Task: estimate the phonons alone in PBEsol, with the spins held in order, at 300 K result for AuBe5-type ZrNi$_{5}$.
Answer: phonon-limited electrical resistivity at 300 K 24.53 micro-ohm cm and electron mean free path due to electron-phonon scattering at 300 K 5.0 nm

Q: What does phonons alone in PBEsol, with the spins held in order, at 300 K give for trigonal Co$_{3}$Al$_{2}$Si (cobalt aluminum silicide) [P-3m1]?
A: The phonon-limited electrical resistivity at 300 K is 5.26 micro-ohm cm and the electron mean free path due to electron-phonon scattering at 300 K is 76.9 nm.